crystal	space group	theory	lowest Γ-point phonon frequency excluding acoustic modes (imaginary reported as negative) [cm⁻¹]
Hg8SeTe7	P3m1	Stillinger-Weber (force field)	14.08